r2SCAN-D4//ωB97X-D3(BJ) gives gaseous GaFCl2 (name: dichlorofluorogallium) (remark: not checked against measurements) an adiabatic ionization energy of 11.45 eV, a vertical electron affinity of 0.58 eV, an adiabatic electron affinity of 1.99 eV and an anion vertical detachment energy of 3.26 eV.